First-principles data

monoclinic La2VTe4 in P2_1/m by r2SCAN+rVV10 → density 6.43 g/cm³, energy relative to competing phases 38 meV/atom, E_coh per atom 4.83 eV per atom, density of states at the Fermi level 0.05 per eV per atom
cubic Ba2BiGaO6 in Fm-3m by r²SCAN → density 7.75 g/cm³, energy relative to competing phases 5 meV/atom, E_coh per atom 4.79 eV per atom